Computed values

Crystal  Symmetry  Case  Theory  Result
C10H6S2  No. 2  -  rVV10  electron effective mass 1.49 m_e
Si2SSe3  Cm  -  rVV10  volume 27.3 Å³/atom
Ta2Se  No. 129  -1% equibiaxial strain in (001)  rVV10  density of states within about 0.2 eV of the Fermi level 0.742 states/eV per atom; energy relative to the unstrained cell 3.726 meV/atom; mean in-plane stress, positive in tension -2.933 GPa
Tl2In2SbTe3  Imm2  -  DFT (PBEsol)  volume 29.7 Å³/atom
MnFe3Co3Pt  No. 25  -  r2SCAN meta-GGA  longest distance from Co to its first shell of neighbours 3.046 Å
4Hc-TaSe2  No. 186  -  sX-LDA  density of states within about 0.4 eV of the Fermi level 0.606 states/eV per atom
Y2WMoSi2C  Cm  +2% uniaxial strain along [001]  DFT (PBEsol)  density of states within about 0.2 eV of the Fermi level 0.267 states/eV per atom; energy relative to the unstrained cell 3.286 meV/atom; uniaxial stress, positive in tension 3.081 GPa
CuGaTeS  No. 9  -2% equibiaxial strain in (001)  r2SCAN meta-GGA  volume 22.2 Å³/atom